platinum dialuminide (Fm3̄m), random vacancies on the Al sublattice, 9% of Al sites, equivalent to 5.8 per 100 total lattice sites / LDA on PBEsol geometries (remark: the lattice partly rebuilt itself on relaxing; a cell changed shape, which a film might not allow) / electronic density of states at the Fermi energy, N(E_F): 0.37 states/(eV atom)
copper dialuminide (I4/mcm), randomly distributed substitutional Cl on Al sites, 18% of Al sites, equivalent to 11.9 per 100 total lattice sites / r2SCAN on PBEsol geometries (remark: the lattice partly rebuilt itself on relaxing; a cell changed shape, which a film might not allow) / electronic density of states at the Fermi energy, N(E_F): 0.27 states/(eV atom)